DFT-r2SCAN gives substitutional W on the Si site at the Si-core 90° Shockley partial in the basal plane of silicon carbide (SiC) (space group P6₃mc) (4H polytype, Burgers vector 1/3⟨1-100⟩, line along ⟨11-20⟩, glide plane (0001), core structure: glide set, with the double-period reconstruction, one defect per 12.3 Å of line) (remark: not checked against measurements) a (+1/0) transition level above the bulk valence band maximum for the defect at the dislocation core of 1.26 eV, a (0/-1) transition level above the bulk valence band maximum for the defect at the dislocation core of 2.36 eV, a +2/+1 charge-state transition energy in the bulk crystal, away from the dislocation, referenced to the bulk valence band edge of 0.76 eV and a +1/0 charge-state transition energy in the bulk crystal, away from the dislocation, referenced to the bulk valence band edge of 1.34 eV.
DFT-r2SCAN predicts that interstitial Cl at the perfect screw dislocation in Si (space group Fd-3m) (Burgers vector 1/2⟨110⟩, line along ⟨110⟩, core structure: glide set, reconstructed with a double period, one defect per 15.4 Å of line) (remark: not checked against measurements) has a +1/0 charge-state transition energy in the bulk crystal, away from the dislocation, referenced to the bulk valence band edge of 0.74 eV.
DFT-r2SCAN predicts that W on C's site at the 30° Shockley partial in C (space group Fd-3m) (Burgers vector 1/6⟨112⟩, line along ⟨110⟩, glide plane (111), core structure: glide set, with its core atoms paired along the line, one defect per 10.1 Å of line) (remark: not checked against measurements) has a (+2/+1) transition level above the bulk valence band maximum for the defect at the dislocation core of 0.29 eV, a (+1/0) transition level above the bulk valence band maximum for the defect at the dislocation core of 1.13 eV, a (0/-2) transition level above the bulk valence band maximum for the defect at the dislocation core of 1.60 eV, a +1/0 charge-state transition energy in the bulk crystal, away from the dislocation, referenced to the bulk valence band edge of 0.77 eV and a 0/-1 charge-state transition energy in the bulk crystal, away from the dislocation, referenced to the bulk valence band edge of 3.72 eV.
HSE06 on r2SCAN geometries predicts that Ni on Ga's site at the As core of the perfect 60° dislocation in GaAs (space group F-43m) (Burgers vector 1/2⟨110⟩, line along ⟨110⟩, glide plane (111), core structure: glide set, with a 5/7 ring and a single period, one defect per 16.0 Å of line) (remark: not checked against measurements; includes the potential of a charged line, which depends on the cell) has a (+2/+1) transition level above the bulk valence band maximum for the defect at the dislocation core of 0.23 eV and a (+1/-1) transition level above the bulk valence band maximum for the defect at the dislocation core of 0.66 eV.
HSE06 on r2SCAN geometries predicts that Zn-site In in the core of the 30° Zn-core Shockley partial in zinc selenide (ZnSe) (space group F-43m) (Burgers vector 1/6⟨112⟩, line along ⟨110⟩, glide plane (111), core structure: glide set, unreconstructed, one defect per 16.0 Å of line) (remark: not checked against measurements; includes the potential of a charged line, which depends on the cell) has a (+1/-1) transition level above the bulk valence band maximum for the defect at the dislocation core of 1.20 eV.
HSE06 on r2SCAN geometries predicts that As on Ga's site at the P core of the 90° Shockley partial in GaP (space group F-43m) (Burgers vector 1/6⟨112⟩, line along ⟨110⟩, glide plane (111), core structure: glide set, with the double-period reconstruction, one defect per 15.4 Å of line) (remark: not checked against measurements; includes the potential of a charged line, which depends on the cell) has a (0/-2) transition level above the bulk valence band maximum for the defect at the dislocation core of 1.00 eV.
DFT-r2SCAN gives Ga-site Cu in the core of the 30° Ga-core Shockley partial in gallium antimonide (GaSb) (space group F-43m) (Burgers vector 1/6⟨112⟩, line along ⟨110⟩, glide plane (111), core structure: glide set, with its core atoms paired along the line, one defect per 17.3 Å of line) (remark: not checked against measurements) a (0/-1) transition level above the bulk valence band maximum for the defect at the dislocation core of 0.23 eV, a (-1/-2) transition level above the bulk valence band maximum for the defect at the dislocation core of 0.33 eV, a 0/-1 charge-state transition energy in the bulk crystal, away from the dislocation, referenced to the bulk valence band edge of 0.05 eV and a -1/-2 charge-state transition energy in the bulk crystal, away from the dislocation, referenced to the bulk valence band edge of 0.14 eV.
DFT-r2SCAN gives Y_Al at an (a+c)-type threading mixed dislocation in aluminum nitride (AlN) (space group P6₃mc) (Burgers vector 1/3⟨11-23⟩, line along [0001], glide plane (1-100), lowest core structure found, one defect per 10.0 Å of line) (remark: not checked against measurements) a (0/-1) transition level above the bulk valence band maximum for the defect at the dislocation core of 3.14 eV.